Task: estimate the PBE0-D3(BJ) result for gaseous [Cu(OtBu)]2.
Answer: shortest Cu-O distance, centre to ligand 1.805 Å, upper end of the range of central Cu to ligand O distances 1.902 Å, intrinsic atomic orbital charge on the central Cu 0.59 e, Bader charge of the central Cu atom 0.59 e and d(M···M), M = central atom 2.324 Å

Task: estimate the ωB97X-D3(BJ) result for gaseous Cu(acac)(N2)⁺ (doublet, cation of: (acetylacetonato)(dinitrogen)copper).
Answer: shortest Cu–O bond length (central atom to ligand) 2.028 Å, longest centre–ligand distance r_max(Cu–O) 2.039 Å, central atom–ligand distance d(Cu–N) 1.910 Å, minimum bond angle θ(N–Cu–O) 134 °, θ_max(N–Cu–O) 137 ° and angle subtended at Cu by two O atoms 89 °

Task: estimate the ωB97X-D3(BJ) result for gaseous Cu(O2CH)⁻ (doublet, rearranged, anion of: (formato)copper).
Answer: minimum Cu-O distance 1.971 Å

Task: estimate the PBE0-D3(BJ) result for gaseous Cu(hfac)2(NH3) (hfac: hexafluoroacetylacetonato).
Answer: shortest Cu-O distance, centre to ligand 1.935 Å, upper end of the range of central Cu to ligand O distances 2.195 Å, r(Cu-N) between the central atom and the ligand 2.015 Å, intrinsic atomic orbital charge on the central Cu 1.31 e and Bader charge of the central Cu atom 1.28 e